DFT results

At the Boltzmann equation in r2SCAN, with Zn's mass set to 300 level, ZnIn₃AsSe₄ in P1 (temperature: 300, mass of: Zn, mass: 300.0) shows a wave-like tunneling fraction of the lattice thermal conductivity at 300 K from the Boltzmann transport equation in r2SCAN with the mass of one element altered of 1.32 %, a relative weight of four-phonon processes in the scattering of heat-conducting phonons at 300 K after changing the mass of one atomic species (r2SCAN Boltzmann transport) of 7.7 %, a mean free path Λ_50 at which the normalized cumulative κ_lat reaches 0.5 (r²SCAN BTE, one element's mass modified, T = 300 K) of 175.3 nm, a BTE-calculated LTC along the a axis at 300 K using r2SCAN with one element assigned a different mass of 3.30 W/(m K), a r2SCAN lattice thermal conductivity κ_lat in the b direction at 300 K from the Boltzmann transport equation with one element's mass altered of 3.59 W/(m K) and a phonon thermal conductivity in the c direction at 300 K from the BTE with r2SCAN force constants and one element assigned a different mass of 3.82 W/(m K).
According to HSE06, on the structure from r2SCAN+rVV10, Ca₄TiN₄ in P-1 has an electronic contribution to the relative permittivity at the HSE06 level of 5.27.
According to r2SCAN+rVV10, the (101) facet of ordered MgSnAs₀.₅P₁.₅ in C2 has a surface energy of 0.90 J/m2.
According to DFT-r2SCAN, ScMn₄Ga₄Al₄ in I4/mmm has a V/N of 15.1 A^3/atom.
According to r2SCAN+rVV10, Cs2HgSbBr6 in Fm-3m has a density of 4.84 g/cm3, an energy relative to competing phases of 60 meV/atom, an energy of cohesion of 2.59 eV atom⁻¹ and a DOS at the Fermi level of 0.20 per eV per atom.
According to DFT-r2SCAN, LaNi₂Al₃ in Cmcm has a bulk modulus B of 105 GPa.
At the r2SCAN, from the optical spectrum level, vanadium(IV) telluride (VTe₂) in P-3m1 shows a free-carrier plasma frequency ω_p of 2.38 eV.
At the DFT-HSE06 level, AlMoO₃ in C2/c (temperature: 300) shows a four-phonon scattering fraction for heat-carrying phonons at 300 K (BTE, HSE06) of 2.4 % and a thermal-conductivity-weighted median phonon mean free path at 300 K from HSE06 BTE calculations of 93.5 nm.